Computed values

compound, symmetry, system, method, remark, result
La2GaAl5, Amm2, -, r2SCAN, -, lattice constant a 4.575 Å; b-axis lattice constant 6.696 Å; cell length c 11.65 Å; volumetric mass density 4.491 g/cm³; mean nearest-neighbor separation 2.852 Å; mean interatomic distance between aluminum and its 6 nearest neighbouring atoms 2.761 Å
Au5Pd4, I4/mmm, -, SevenNet-l3i5 (machine-learned potential), -, bulk elastic modulus 148 GPa
Ga3In3PSb5, Cm, "substitutional mercury on the indium site (next to 1 P and 3 Sb), 1 in every 9 substituted", PBEsol, -, calculated electronic gap between occupied and empty levels 0.000 eV
Pd5ZrCa4, -, "film with its surfaces parallel to the (110) planes, film thickness ~10 Å, {110}-oriented with respect to the parent cubic axes", SG4, -, calculated E_gap 0.00 eV
Cd5Se3Te2 (100) surface, I-4m2, 6.6 Å thick film, HSE06, -, E_vac − E_VBM 5.83 eV
CoFeMn14, P4/mmm, "substitutional chromium on the manganese site (site 1 of 5), 1 in every 28 substituted", MACE-MPA-0 (machine-learned potential), -, substitution energy E_sub 0.38 eV
GaScCa, P4/nmm, -, vdW-DF-cx, -, density of electronic states g(E) within roughly 0.4 eV on either side of the Fermi level 0.686 states/eV per atom
PtHf2Se4Te2, -, "substitutional iodine on the tellurium site (next to 2 Hf and 1 Pt) in a sheet, 1 in every 10 substituted", HSE06, -, calculated largest Eg near the Fermi energy 0.710 eV; calculated electronic gap between occupied and empty levels 0.000 eV
GaAl2BN4, I-4, -, PBEsol+D3, -, calculated lowest direct band-gap energy E_dir 3.020 eV
CaPd4In2, -, "(100) film, about 8 Å thick (on the ordered crystal's own axes), with Ga for the outermost In", HSE06, -, calculated E_gap 0.00 eV
FeCuO, P4/nmm, -, optB86b-vdW, not the ground state; doubtful: it includes the strain energy of another functional's geometry, ΔHf -0.54 eV per atom
AgYSe2 (100) surface, P-42_1m, 9.9 Å thick film, r2SCAN, -, E_vac − E_VBM 6.19 eV
dichromium boride, -, "film with its surfaces parallel to the (010) planes, ~7 Å thick, outermost Cr replaced by Mo", LDA, doubtful, work function 4.00 eV
W3Ta5 (110) surface, P4/mmm, 9.1 Å thick film, optB88-vdW, -, density of electronic states g(E) within roughly 0.2 eV on either side of the Fermi level 0.915 states/eV per atom
SrZrGe2O7, C2, "Al substituting for Ge, 1 in 6", HSE06, -, lattice constant a 7.173 Å; b-axis lattice constant 8.980 Å; cell length c 4.871 Å; mean dopant-site bond length (CN = 4) 1.763 Å; change in average atomic volume 0.592 %
HgCd3S3Se, Cm, "substitutional gallium on the mercury site, 1 in every 4 substituted", PBEsol, -, substitution energy E_sub -0.30 eV